Simulation summary

triclinic FeWCl7 (P1) was studied in vdW-DF2, where its largest local magnetic moment (spin contribution) equals 3.380 μB.

Within PBEsol+U, VSnO4 (I41md) (spins up-down-up-down) is found to have a largest local magnetic moment (spin contribution) of 0.960 μB and a ΔE vs. the state converged from a ferromagnetic initial guess of 1.666 meV per V atom.

An isolated sheet of TiCl3 (+1% uniaxial strain along a shortest lattice vector) was studied in r²SCAN, where its largest local magnetic moment (spin contribution) equals 0.883 μB, its strain energy Es equals 12.96 meV/atom and its σ2D (uniaxial, tensile positive) equals 0.817 N/m.

rhombohedral BiVF6 (R-3) was studied in r²SCAN (remark: doubtful: it relaxed to a cell whose proportions differ from the given one's by over 8%), where its largest local magnetic moment (spin contribution) equals 1.856 μB.

tetragonal BaMo2O4 (I4_1/amd) was studied in SCAN+rVV10, where its largest local magnetic moment (spin contribution) equals 2.280 μB.

Within PBEsol, SrVF6 (R-3m) (spins alternating (10-11) planes) is found to have a largest local magnetic moment (spin contribution) of 0.934 μB and a total energy referenced to the ferromagnetically initialised calculation of -1.09 meV per V atom.

Within SOGGA, hexagonal V2MoSe6 (P-6m2) is found to have a largest local magnetic moment (spin contribution) of 0.819 μB.

Within vdW-DF-C09, triclinic FeGe2F6 (P-1) (-1% biaxial strain in the (001) plane) is found to have a largest local magnetic moment (spin contribution) of 3.646 μB.

Within rVV10, monoclinic Mn2GeCl6 (C2/m) (spins parallel) is found to have a largest local magnetic moment (spin contribution) of 4.360 μB.

orthorhombic Sr3Ni2O5 (Immm) was studied in SCAN+rVV10, where its largest local magnetic moment (spin contribution) equals 0.012 μB.

CdLa2MnO6 (R-3) was studied in B3LYP, where its largest local magnetic moment (spin contribution) equals 2.687 μB.

Within rSCAN, Sr2RuAlO6 (Fm-3m) (+2% biaxial strain in the (001) plane) (remark: not the ground state) is found to have a largest local magnetic moment (spin contribution) of 1.983 μB.